First-principles data

We ran r²SCAN on W2SnHfO10 (space group Pm, monoclinic) and found that its average distance d_avg from Sn to the 6 nearest atoms is 2.084 Å and its average distance d_avg from Hf to the 6 nearest atoms is 2.073 Å.
We ran PBEsol on Pb5SnS4Se2 (space group Cmmm, orthorhombic) and found that its average distance d_avg from Sn to the 6 nearest atoms is 2.943 Å.
When HfSnGe4Si2O16 (space group Cm) is calculated with r²SCAN, the average distance d_avg from Sn to the 6 nearest atoms is 2.040 Å and the average distance d_avg from Hf to the 6 nearest atoms is 2.037 Å.
When SnZn2SiO6 (space group Cm, monoclinic) is calculated with PBE, the average distance d_avg from Sn to the 6 nearest atoms is 2.077 Å and the average distance d_avg from Si to the 6 nearest atoms is 1.874 Å.
We ran PBE on SnHfCd4O8 (space group P2/m, monoclinic) and found that its average distance d_avg from Sn to the 6 nearest atoms is 2.117 Å and its average distance d_avg from Hf to the 6 nearest atoms is 2.110 Å.
When Ge2SnSiO8 (space group Pmmm, orthorhombic) is calculated with PBEsol, the average distance d_avg from Sn to the 6 nearest atoms is 2.010 Å.
We ran PBEsol on Sn2Ge2S5Se3 (space group Cm) and found that its average distance d_avg from Sn to the 6 nearest atoms is 2.599 Å and its average distance d_avg from Ge to the 6 nearest atoms is 2.497 Å.
We ran rev-vdW-DF2 on PtSnSSe3 (space group C2/m, monoclinic) and found that its average distance d_avg from Sn to the 6 nearest atoms is 2.699 Å.
We ran PBEsol on Sn2HfGeO8 (space group P2/m, monoclinic) and found that its average distance d_avg from Sn to the 6 nearest atoms is 2.064 Å.
When SnGeS2Se2 (space group P21/m) is calculated with PBE+D3(BJ), the average distance d_avg from Sn to the 6 nearest atoms is 2.632 Å.
When SnV3O8 (space group Immm, orthorhombic) is calculated with PBE, the average distance d_avg from Sn to the 6 nearest atoms is 2.073 Å.
We ran PBE on ordered Sn0.5Si0.5O2 (space group P2_1/c, monoclinic) and found that its average distance d_avg from Sn to the 6 nearest atoms is 2.066 Å.